Calculated properties

Within r2SCAN, Ni3SiTa2 (#166) is found to have a real part of the dielectric constant at a wavelength of 633 nm of -1.1 and an imaginary dielectric function ε2(633 nm) of 21.